First-principles data

Pb3Hg2Se3Te2 [Cm]; HSE06 hybrid DFT (remark: doubtful: it relaxed to a cell whose proportions differ from the given one's by over 8%); energy of formation -0.4 eV per atom
CaAs3 [C2/m, monoclinic]; WC (remark: doubtful: it includes the strain energy of another functional's geometry); energy of formation -0.6 eV per atom